When dichlorobis(cyclopentadienyl)hafnium adsorbed on a full inhibitor layer of bis(dimethylamino)dimethylsilane (bound by SiMe2(NMe2)2 + H* → SiC4H12N* + C2H7N; 2.1 per nm²), less one molecule per cell, on amorphous SiO2 with 4.1 OH/nm² (1.45 nm² supercell) is calculated with transition-state theory on HSE06-D3(BJ)//r2SCAN+rVV10 (remark: not checked against measurements; one patch of a glass that a learned potential made; the reference layer relaxed to a lower form; the slab has a lower form; with estimated vibrations), the activation energy for molecular desorption from the Arrhenius equation at 250 °C is 0.87 eV, the log10 of the rate constant for non-dissociative desorption in s⁻¹ at 150 °C is 7.2, the log10 of the rate constant for non-dissociative desorption in s⁻¹ at 250 °C is 9.2 and the log10 of the rate constant for non-dissociative desorption in s⁻¹ at 350 °C is 10.6.